When tetragonal Ni₇Ge₂Si (#139) is calculated with r2SCAN, the mean net atomic charge of Ni from Bader analysis is -0.09 e, the mean net atomic charge of Ge from Bader analysis is 0.10 e and the mean net atomic charge of Si from Bader analysis is 0.43 e.
We ran r2SCAN on orthorhombic Ag₃AuZn₃ (#65) and found that its mean net atomic charge of Ag from Bader analysis is -0.09 e, its mean net atomic charge of Au from Bader analysis is -0.77 e and its mean net atomic charge of Zn from Bader analysis is 0.35 e.